Calculated properties

surface reaction IrCl3(ads) + Si(ads) → IrCl2(ads) + SiCl(ads) on Ir(111) by harmonic transition-state theory on optB88-vdW//rev-vdW-DF2 (remark: the same calculation in rev-vdW-DF2 missed its lab check on barriers; a bond is so stretched that an adsorbate may be little more than its pieces; the barrier may be too low, as DFT didn't follow the whole path) => log10 kb (s⁻¹ per site, unit coverages) at 300 °C 3.6
ligand substitution [In(H2O)6]³⁺ + C5HF6O2⁻ → [In(C5HF6O2)(H2O)4]²⁺ + 2 H2O in water, ligand, in any protonation state: hexafluoroacetylacetonate by LC-ωPBE-D3(BJ)/SMD//B3LYP-D4 with no outer waters (remark: the same calculation in ωB97M-V/SMD missed its lab check; the method's mean absolute error on like measurements is 8.8 log units) => log10 of the complex formation constant at 25 °C 8.2
amorphous Si2N2O with 1.7 NH2, 3.4 OH and 3.4 NH per nm², reaction O-H* + GeCl4 → O-GeCl3* + HCl, 1.18 nm² cell by ωB97M-V//r2SCAN+rVV10 (remark: not checked against measurements; its edge-sharing tetrahedra may be unusually reactive; one patch of a glass that a learned potential made; the adsorbed by-product has given its proton to another atom; the slab has a lower form) => reaction energy with the products still adsorbed, referenced to the separated reactants -0.51 eV, product desorption energy 0.34 eV
crystalline InGaZnO4 (R3m) containing 7.7×10²⁰ cm⁻³ of substitutional Tl on 6.25% of the In positions, layered Ga/Zn ordering, periodically repeated neutral impurities, r2SCAN lattice of the pure host crystal, spin-orbit coupling not included by r2SCAN (remark: not checked against measurements) => number of itinerant carriers in the host bands per dopant 0.00
dissociation of OsOCl⁻ into OsO and Cl⁻ in the gas phase by ωB97M-V//ωB97X-D3(BJ) (remark: not checked against measurements; spin-contaminated; a ground state's spin is unsure; lacks the spin-orbit correction) => dissociation energy D_0 3.38 eV
methylated amorphous SiO2 (a model of SiOCH), with 2.8 Si-CH3 and 1.4 OH per nm², reaction OH* + BuPO3H2 → O2P(OH)Bu* + H2O (BuPO3H2 = butylphosphonic acid), 1.45 nm² cell by rev-vdW-DF2//r2SCAN+rVV10 (remark: not checked against measurements; one patch of a glass that a learned potential made; the slab may have a lower form) => reaction energy with the products still adsorbed, referenced to the separated reactants -0.74 eV, reaction energy from the separated reactants to the separated products -0.29 eV, reaction energy from the separated reactants to the separated products, with the surface annealed -0.40 eV, product desorption energy 0.46 eV
clean monoclinic WO3(001), ordered monolayer of the sulfonic acid C8H18O3S (R-SO3H → RSO3* + H*, R = octyl, H* on a surface anion), areal density 1.84 nm⁻², 1-molecule supercell by rev-vdW-DF2 (remark: not checked against measurements; protons moved, so the layer isn't quite the equation's product) => average reaction energy per adsorbate (uncoated surface and gas as reference, negative = favourable) -1.80 eV, area-normalised energy of reaction between the uncoated substrate and the vapour (negative when exothermic) -3.3 eV/nm²
O dangling bond (back-bonded to two Hf atoms) with added H near the amorphous HfO2/monolayer WS2 interface, d_int = 1.2 Å (in a-HfO2, from interface #1) by HISS (remark: one site in one model; shallow levels aren't counted; a lower structure may be missing) => equilibrium defect charge for any Fermi-level position within the band gap of monolayer WS2 0.00 e
aqueous cleavage of the Si-N bond of SiH-NH at a corner of the cage Si4(NH)6, whose other corners bear H (a cluster model of silicon nitride) by water, +3 explicit H2O, pure H2O, associative by LC-ωPBE-D3(BJ)/SMD//B3LYP-D4 (remark: this method missed its lab check) => G_rel of the reactant complex (RC) at 25 °C, with the infinitely separated reactants set to zero 2.0 kJ/mol, Gibbs free energy of the first transition state (Si-O bond formation and H transfer) relative to the separated reactants at 25 °C 76.5 kJ/mol, Gibbs free energy change for forming the intermediate adduct from the separated reactants at 25 °C 26.8 kJ/mol, free energy of the second transition state (Si–N bond breaking) relative to the isolated reactants at 25 °C 28.0 kJ/mol, relative Gibbs energy of the post-reaction complex (25 °C, separated reactants as zero) -94.2 kJ/mol
H-terminated Si(001)-(2×1) except at the reaction site, reaction Si3H8(g) → SiH(SiH3)2* + H* (dissociative adsorption) at the two atoms of one dimer (bare Ge and bare Ge), 2.36 nm² supercell by r2SCAN+rVV10 => zero-point correction to Ea from the adsorbed state -0.04 eV, ZPE correction to the apparent activation barrier, measured from the separated reactants -0.02 eV, ΔZPE_ads before reaction 0.02 eV, change in the product's energy relative to the separated reactants on including ZPE 0.04 eV
the reaction RuI3* → RuI2* + I* on Ru(0001) by harmonic transition-state theory on RPBE//rev-vdW-DF2 => lg(k_fwd/s⁻¹) at 200 °C 11.4, lg(k_fwd/s⁻¹) at 300 °C 11.5, lg(k_fwd/s⁻¹) at 400 °C 11.6, log10 kb (s⁻¹ per site, unit coverages) at 300 °C 8.6
ionizing electron–Zr(OH) collision yielding OH⁺ + Zr + 2e in the gas phase by B2GP-PLYP-D3(BJ)//ωB97X-D3(BJ) (remark: not checked against measurements; spin-contaminated; an atom's spin-orbit lowering may be too small) => 0 K thermochemical threshold energy 18.09 eV
β-Si3N4(0001) with a mixed termination of 6.0 NH2 nm⁻² and 6.0 NH nm⁻², etch step (*N)2(*NH)Si(SH) + HF(g) + H2O(g) → (*N)2(*NH)SiF + H2O(g) + H2S(g) (HF replacing SH, with H2O as the proton's relay), cell area 1.50 nm² by transition-state theory on RPBE//r2SCAN+rVV10 (remark: r2SCAN+rVV10 missed its lab check on barriers; a barrierless path may exist; a higher saddle may lie on the way; a lower adsorbed state, with the proton already passed, may exist) => decadic logarithm of the barrier-crossing rate constant in s⁻¹ from the adsorbed state at 25 °C -19.7, decadic logarithm of the barrier-crossing rate constant in s⁻¹ from the adsorbed state at 250 °C -5.9, decadic logarithm of the barrier-crossing rate constant in s⁻¹ from the adsorbed state at 600 °C 1.5
amorphous InGaZnO4 of low density (5.53 g/cm³), Zn atom (with a share of the trapped electrons; neighbours O at 1.97, 1.98 and 2.10 Å; nearest metal Ga at 2.34 Å; 3.58 Å from the defect) at interstitial H (charge -1; as a hydroxyl; nearest metals In at 2.5 Å, Ga at 2.6 Å, In at 2.8 Å, In at 2.8 Å and Zn at 2.9 Å) by r2SCAN (remark: a learned potential made the glass; it may ionize in a larger cell; metals trap two of the electrons, and in HSE06 such forms are almost never as stable as charge +1) => excess s-electron population in the atomic sphere over that of the same atom in the absence of the defect 0.09
wurtzite AlN (0001) film sandwiched between short-circuited SrO-terminated SrRuO3(001) electrodes, monodomain film of 8 cation layers, SrRuO3 in the cubic perovskite structure strained to match it, abrupt interfaces by PBEsol with a finer k-mesh on r2SCAN+rVV10 geometries (remark: the same calculation in r2SCAN+rVV10 missed its lab check; an electrode reconstructed; carriers spilled into the film in r2SCAN+rVV10, so barriers and fields reflect a pinned band edge, not the interface; includes any change in the interface's bonding) => switching-induced shift of the electron injection barrier (P away from minus toward the electrode) 4.50 eV
Al substituting for Sc at the coincidence interface of Al3Sc(111) with N-terminated TiN(111), one antisite atom per 0.87 nm², matched at 1:4 surface cells, rotated by 0°, TiN strained by -3.4% and -3.4% by PBEsol (remark: not checked against measurements; an idealized interface, with no sites tried inside the TiN) => energy change on moving the solute from a substitutional site in bulk Al3Sc to the most stable segregation site -1.10 eV